Simulation summary

tetragonal SrIr2Ge2 [I4/mmm] by PBEsol -> density of states within about 0.2 eV of the Fermi level 0.275 states/eV per atom, Drude plasma energy (mean over directions) 4.008 eV, Drude plasma energy (in the basal plane) 3.414 eV, Drude plasma energy (along c) 4.988 eV, resistivity times mean free path, ρλ (mean over directions) 20.94 10⁻¹⁶ Ω m², resistivity times mean free path, ρλ (in the basal plane) 26.39 10⁻¹⁶ Ω m²
BaPb2O3 [Immm] by Hartree-Fock+SOC -> lowest optical phonon at the zone centre (negative if imaginary) -338.4 cm⁻¹
hexagonal Te2Se [P6_3mc], +3% axial strain in the [1-100] direction by LDA (remark: without LO-TO splitting) -> highest zone-center phonon 191 cm-1
cubic Rb3RhH6 [Fm-3m] by r2SCAN -> formation energy -0.40 eV/atom
orthorhombic RbCuO2 [Cmcm] by LDA -> computed smallest direct gap 1.305 eV
tetragonal Pd8Ga [I4/mmm] by optB88-vdW (remark: doubtful: it includes the strain energy of another functional's geometry) -> formation energy -0.21 eV/atom
monoclinic Ga4AlPN3Sb [Cm] by PBEsol -> formation energy -0.24 eV/atom
monoclinic Ru4CuPtAl6 [C2/m] by r2SCAN -> density of states within about 0.4 eV of the Fermi level 0.188 states/eV per atom, highest zone-centre vibration of the computed cell 373.0 cm⁻¹, energy of mixing from Ru2PtAl3 and Ru2CuAl3 in the Cmmm structure -18.89 meV/atom